Calculated properties

Compound	Symmetry	Case	Method	Remark	¹³⁹La isotropic hyperfine coupling constant [MHz]	Lanthanum-139 axial hyperfine parameter b (with A∥ = a + 2b) [MHz]
hexagonal La₂O₃	P3̄m1	complex of a N-for-O substitution and a La-site vacancy, charge +1, spin 1/2, on the O site with 4 La at a mean 2.39 Å, about C1 symmetry, nucleus: La with 7 O at 2.36 to 2.67 Å, 3.93 Å from the atom with the most spin	DD-PBE0 on HSE06 geometries	the isotropic part lacks core polarization	7.18	1.68
baddeleyite-type HfO₂	-	La-for-Hf substitution, charge +1, spin 1, about C1 symmetry, nucleus: La with 7 O at 2.31 to 2.42 Å, part of the defect, 2.34 Å from the atom with the most spin	HSE06	a lower, rearranged state exists; the isotropic part lacks core polarization	93.9	-17.2
monoclinic ZrO₂	-	La-for-Zr substitution, charge +2, spin 3/2, about C1 symmetry, nucleus: La with 7 O at 2.35 to 2.42 Å, part of the defect, 4.33 Å from the atom with the most spin	r2SCAN on HSE06 geometries	a lower, rearranged state exists; the isotropic part lacks core polarization	75.2	-9.95
corundum (Al₂O₃)	-	La-for-Al substitution, charge +1, spin 1/2, about C1 symmetry, nucleus: La with 10 O at 2.14 to 3.05 Å, part of the defect, 4.12 Å from the atom with the most spin	r2SCAN on HSE06 geometries	the isotropic part lacks core polarization	39.4	64.5
monoclinic hafnium zirconium oxide HfZrO₄	Pc	La-for-Zr substitution, polar orthorhombic phase, Hf and Zr in alternate (001) planes, charge +1, spin 1, about C1 symmetry, nucleus: La with 8 O at 2.29 to 3.00 Å, part of the defect, 4.72 Å from the atom with the most spin	r2SCAN on HSE06 geometries	a lower, rearranged state exists; the defect's images may have set the spin's place; the isotropic part lacks core polarization	76.3	22.7